| compound | space group | case | functional | remark | result |
|---|---|---|---|---|---|
| C on Si's site near the interface of nitrided SiO2 on the polar faces of 4H-SiC | - | 0.9 Å into the amorphous SiO2 from interface 2, the C face, (000-1), of 4H-SiC against nitrided SiO2, at a site bonded to 1 C + 3 O | HSE | one site in one model; shallow levels aren't counted; includes a wider rearrangement of the stack | stable charge across the gap of 4H-SiC 0.00 e |
| Si vacancy with added 4 H near the interface of pseudomorphic Si0.75Ge0.25 on Si(001) | - | z = 3.4 Å into Si₀.₇₅Ge₀.₂₅, with z = 0 at interface 1 | HSE | one site in one model; not checked against measurements | binding energy (positive if bound) relative to 4 free H atoms (Fermi level at mid-gap of Si0.75Ge0.25) 11.71 eV; binding energy (positive if bound) relative to 4 free H atoms (Fermi level at the CBM of Si0.75Ge0.25) 10.80 eV |
| ferroelectric orthorhombic HfO₂ | - | Sc_Hf–Si_Hf, charge -2, C1 symmetry, local vibrational mode: the only one, mainly a stretch of O-Si | RPBE at r2SCAN's lattice | its lab check passed, but had no case like this; may lie within the host's longitudinal optical band | harmonic wavenumber 787 cm-1 |
| amorphous Ga-Zn oxide (Ga:Zn = 1:2) | - | O atom (bonded to 1 Ga and 2 Zn; 3.08 Å from the defect) at interstitial H (charge -1; as H on metal; nearest metals Zn at 1.6 Å, Zn at 1.6 Å, Ga at 3.0 Å, Zn at 3.5 Å and Zn at 3.6 Å) | r²SCAN | not checked against measurements; a learned potential made the glass; usually not the lowest form at this charge; includes a lasting rearrangement of the glass; without the cell's charged background, about 0.2 eV higher per unit of positive charge; with the core hole its sign may differ | initial-state O 1s binding-energy shift (relative to its element's mean in the defect-free film) -0.49 eV; initial-state O 1s binding-energy shift (relative to the same atom without the defect) 0.13 eV |
| isolated Y adatom on Pt(100) | - | - | GGA-PBEsol | the same calculation in r2SCAN+rVV10 missed its lab check on metal adatoms | adsorption energy from the free atom (negative if bound) -8.356 eV |
| La on Hf's site in a stack of amorphous HfO2 between TiN(001) electrodes | - | 2.5 Å from the electrode's outer plane at interface 1, at a site bonded to 1 N + 5 O, 8.6×10¹³ per cm² | GGA-PBEsol | one site in one model | number of Bader electrons that the electrode gains from the defect -0.35; Bader charge of the La atom 1.97 e |
| amorphous oxide of Ga and Zn in the atomic ratio 2:1 | - | O atom (bonded to 1 Ga and 3 Zn; 3.35 Å from the defect) at interstitial H (charge -1; as H on metal; nearest metals Ga at 1.6 Å, Zn at 2.5 Å, Zn at 3.0 Å, Zn at 3.1 Å and Zn at 3.2 Å) | LAK on r2SCAN geometries | such values missed their lab check; a learned potential made the glass; usually not the lowest form at this charge | quadrupole coupling C_Q of ¹⁷O 2.32 MHz |
| α-cristobalite SiO2(101) with 4.9 single silanols per nm² | - | C atom (bonded to 2 H and 2 C; one of 3 alike) of intact adsorbed Y(EtCp)3, coverage 0.61 per nm² | HSE06 ΔSCF on r2SCAN+rVV10 geometries | not checked against measurements | core-level C 1s binding-energy shift (relative to C bonded to 2 H and 2 C in gaseous Y(EtCp)3) -0.46 eV |
| gaseous HfF3(NMe2) | - | name: (dimethylamido)trifluorohafnium | G0W0@ωB97X-D3(BJ)//ωB97X-D3(BJ) | not checked against measurements | binding energy of occupied level 1 (counted from the highest, with levels of like energy grouped) 9.4 eV; binding energy of occupied level 2 (counted from the highest, with levels of like energy grouped) 12.2 eV; binding energy of occupied level 3 (counted from the highest, with levels of like energy grouped) 13.8 eV; binding energy of occupied level 4 (counted from the highest, with levels of like energy grouped) 14.5 eV; binding energy of occupied level 5 (counted from the highest, with levels of like energy grouped) 14.6 eV; binding energy of occupied level 6 (counted from the highest, with levels of like energy grouped) 15.1 eV |
| NbC | No. 225 | In diffusion via vacancies, replacing carbon, with a carbon-site vacancy as its partner | PBEsol on r2SCAN geometries | not checked against measurements; the ideal crystal is unstable in this method | solute-vacancy binding energy (positive if they attract) -0.05 eV |
| bare Co(0001) | - | Co atom (in C11H10Co2O5; bonded to 4 C, and to 4 Co of the surface) of the adsorbed product of the step CCTBA → CO* + C11H10Co2O5* (CCTBA dissociates at its Co-C bond), coverage 1.19 per nm² | RPBE ΔSCF on r2SCAN+rVV10 geometries | its lab check passed, but had no case like this; the product may have lower forms; about the mean of a spin-split line; less sure for a transition metal in a compound | core-level Co 2p3/2 binding-energy shift (relative to the substrate's own line) 0.71 eV |
| amorphous In-Ga-Zn-O (In:Ga:Zn = 2:3:1) | - | O atom (bonded to 2 In and 1 Ga; 3.91 Å from the defect) at an O vacancy holding two H (charge +2; as one H on metal and a hydroxyl; the missing O was bonded to 2 In and 2 Ga; nearest metals Ga at 1.9 Å, Ga at 2.4 Å, In at 2.5 Å, In at 3.0 Å and In at 3.4 Å) | r²SCAN | not checked against measurements; a learned potential made the glass; without the cell's charged background, about 0.2 eV higher per unit of positive charge; with the core hole its sign may differ | initial-state O 1s binding-energy shift (relative to its element's mean in the defect-free film) 0.27 eV; initial-state O 1s binding-energy shift (relative to the same atom without the defect) 0.23 eV |
| second transition state in the aqueous oxidation of the Si-Si bond of Si(OH)3-SiF3 (a cluster model of silicon) by peracetic acid | - | 3 further explicit waters, etchant at 1 mol/L, multistep oxidation; at this point: Si-O forms, Si-Si breaks, O-O breaks and H transfer | ωB97M-V/SMD//B3LYP-D4 | - | Si-Si Wiberg bond order (bond to the leaving group) 0.62; intrinsic atomic orbital charge on the central Si 1.49 e; intrinsic atomic orbital charge on the leaving Si 1.66 e; Si-O Wiberg bond order (forming bond) 0.18 |
| amorphous In-Ga-Zn-O (In:Ga:Zn = 3:2:1) | - | O atom (neighbours Ga at 1.93 Å (which has 4 O), In at 2.18 Å (6 O), In at 2.26 Å (4 O), In at 2.27 Å (6 O); 2.56 Å from the defect) at an O vacancy (charge 0; the missing O was bonded to 2 In and 1 Ga; nearest metals In at 1.5 Å, In at 1.8 Å, Ga at 2.2 Å, In at 3.6 Å and Ga at 3.7 Å) | r²SCAN | not checked against measurements; a learned potential made the glass; the structure isn't a minimum in HSE06; with the core hole its sign may differ | initial-state O 1s binding-energy shift (relative to its element's mean in the defect-free film) 0.07 eV; initial-state O 1s binding-energy shift (relative to the same atom without the defect) 0.70 eV |
| tetragonal perovskite PbTiO₃ | - | Pt_Pb | r²SCAN | - | Bader charge of the Pt atom (defect charge +2) 1.55 e; Bader charge of the Pt atom (defect charge +1) 1.11 e; Bader charge of the Pt atom (defect charge 0) 0.80 e |
| InP | No. 216 | periodically ordered alloy containing 1 Ge_In per 8 In lattice sites, neutral In₇GeP₈ supercell, space group F4̄3m, uniaxial tension along [111], all other stress components relaxed | r²SCAN | - | distance between the Ge-P neighbours that the load stretches most (at 12.5% tensile strain) 2.850 Å; distance between the Ge-P neighbours that the load stretches most (at 15% tensile strain) 2.989 Å; distance between the Ge-P neighbours that the load stretches most (at 17.5% tensile strain) 3.154 Å; distance between the Ge-P neighbours that the load stretches most (at 20% tensile strain) 3.332 Å |